Computed values

O interstitial near the amorphous HfO₂/amorphous InGaZn₄O₇ interface, position 1.6 Å into a-HfO₂ from interface 2, 1 O nearest neighbours at charge +2, 1 Hf + 1 In + 2 Zn nearest neighbours at charge -2 | r2SCAN (remark: one site in one model; a metastable level in HSE06; the glass itself may hold the carrier; its depth differs with its charge; the same calculation in HSE06 missed its lab check) | transition level above valence band of amorphous InGaZn4O7 (+1/0) 1.02 eV
Zn-site W with added H close to the a-Al₂O₃/a-InGaZn₄O₇ interface, within non-crystalline InGaZn₄O₇, 6.9 Å from interface no. 1 | r2SCAN (remark: one site in one model; one charge is only metastable; the glass itself may hold the carrier; a lower state of another sort isn't counted; not checked against measurements) | transition level above valence band of amorphous InGaZn4O7 (+4/+3) 1.53 eV